According to two-component LDA, Sr3LaCo2O8 (Amm2) has a perfect-crystal positron annihilation lifetime of 146 ps.

At the the study of doping limits (r2SCAN, against HSE06's band edges) level, Ga2SrO4 (P21/c, no. 14) shows an n-type doping limit below the conduction band minimum of -0.10 eV.